First-principles data

Crystal, Symmetry, Case, Method, Remark, Result
Ba4HfO6, R-3c, -0.5% biaxial strain in the (0001) plane, PET-OMat-S+D3(BJ) (machine-learned potential), -, average volume per atom 18 Å³ per atom
In₃PBi₂, "P3m1, trigonal", -, DFT (PBE), doubtful: it includes the strain energy of another functional's geometry, E_f 0.0 eV per atom